Computed values

WIr (No. 65), +3% shear deformation between [001] and [100] by MACE-MPA-0 (machine-learned potential) -> strain energy 7.071 meV per atom, shear stress τ 4.902 GPa
Tl$_{2}$NbO$_{3}$F (No. 107), uniaxially strained by -0.5% along [100] by PET-OMat-S (machine-learned potential) -> strain energy 0.186 meV per atom, uniaxial stress (+ tensile, − compressive) -0.653 GPa